* hydroxylated monoclinic HfO2(-111), with 2.3 terminal OH and 2.3 bridging OH per nm², surface Hf atom (bonded to 6 O, and to Cl of the adsorbate; 1.6 Å below the adsorbate-free surface's top heavy atom; one of 2 alike) beside intact adsorbed TaCl5, coverage 0.76 per nm²: PBEsol ΔSCF on r2SCAN+rVV10 geometries (remark: its lab check passed, but had no case like this; a bond of the surface opens; less sure for a transition metal in a compound) core-level Hf 4f7/2 binding-energy shift (relative to the substrate's own line) 0.17 eV